Simulation summary

When a neutral Co vacancy (V(Co)) (site 2 of 7) in PdCo7Si2Ge2 [Pm] (relative to the pure elements, supercell of 24 atoms) is calculated with r2SCAN meta-GGA, the ΔEf is 0.72 eV.
We ran HSE06 hybrid DFT on a (0001) slab of Cs2CeCl6 [P-3m1] (6.0 Å thick film) and found that its surface energy γ is 0.04 J/m2.